Task: estimate the HSE06 result for a neutral missing Si atom (VSi) (next to 2 Si and 2 Sn) in ordered Sn0.375Si0.625 (P-4m2) (32-atom cell, Sn-rich) (remark: doubtful: it includes the strain energy of another functional's geometry).
Answer: defect formation energy 2.99 eV

Q: What does PBEsol give for a neutral Mo interstitial (Mo_i) in ordered W0.5Mo1.5C (P2) (24-atom cell, from the pure elements)?
A: The defect formation energy is 6.29 eV.

Q: What does vdW-DF3-opt2 give for a neutral Mo vacancy (site 4 of 4) in TaMo4CN4 (P3m1) (40-atom cell, from the pure elements) (remark: doubtful: it includes the strain energy of another functional's geometry)?
A: The defect formation energy is 3.41 eV.

Task: estimate the r2SCAN result for a neutral Li interstitial (Li_i) in LaYBi2 (R-3m) (28-atom cell, from the pure elements).
Answer: defect formation energy 0.03 eV

Task: estimate the PET-OMat-S (machine-learned potential) result for a neutral Al-on-Zr antisite (site 5 of 5) in Zr12AgAl3 (P4/mmm) (32-atom cell, from the pure elements).
Answer: defect formation energy -0.03 eV

Q: What does PBEsol give for a neutral H interstitial (H_i) in Tl2InBiBr6 (R3) (30-atom cell, from the pure elements)?
A: The defect formation energy is 1.40 eV.

Q: What does r²SCAN+SOC give for neutral antisite Zn on the Y sublattice (ZnY) in Y2AuZn7 (P-4m2) (30-atom cell, from the pure elements) (remark: doubtful: it includes the strain energy of another functional's geometry)?
A: The defect formation energy is 2.95 eV.

Task: estimate the HSE06 result for a neutral missing Ti atom (VTi) in a sheet of ZrTi2Se6 (27-atom cell, from the pure elements) (remark: doubtful: it includes the strain energy of another functional's geometry).
Answer: defect formation energy 5.42 eV

Q: What does BLYP give for neutral antisite Ge on the Sn sublattice (GeSn) (site 2 of 3) in Sn3Ge3Se5Te (P3m1) (36-atom cell, from the pure elements) (remark: doubtful: it includes the strain energy of another functional's geometry)?
A: The defect formation energy is -0.08 eV.

Q: What does HSE06 give for a neutral missing Pd atom (VPd) (next to 2 Nb, 8 Pd and 2 Zn) in NbPd6Zn (P4/mmm) (32-atom cell, from the pure elements) (remark: doubtful: it includes the strain energy of another functional's geometry)?
A: The defect formation energy is 2.07 eV.

Task: estimate the PBEsol result for neutral antisite Ag on the Al sublattice (AgAl) in YAuAgAl (F-43m) (32-atom cell, from the pure elements).
Answer: defect formation energy 0.60 eV

Q: What does r²SCAN+SOC give for a neutral Zn-on-Ta antisite in Ta2MoZn (P4/mmm) (32-atom cell, from the pure elements)?
A: The defect formation energy is 1.14 eV.